Calculated properties

scandium tantalate (Cmmm), on the lattice of YTaO4 by DFT-PBEsol -> mean nearest-neighbour (NN) spacing 2.053 Å, average of the 6 shortest interatomic distances from the Sc site 2.193 Å
ordered W0.5Mo0.5O3 (P4/n), -1.5% uniaxial strain along [100] by PET-OMat-S (machine-learned potential) -> energy difference ΔE with respect to the unstrained lattice 1.393 meV/atom, axial stress under uniaxial loading (tensile positive) -2.118 GPa